LAK on r²SCAN geometries gives a hydroxyl's O at interstitial H (charge +1) in a-InGaZnO4 (cooling rate 270 K/ps) (remark: such values missed their lab check; a learned potential made the glass; some sites include a lasting rearrangement of the glass) a mean abs(C_Q) of ¹⁷O bonded to 1 In and 2 Zn (6 sites) of 5.72 MHz.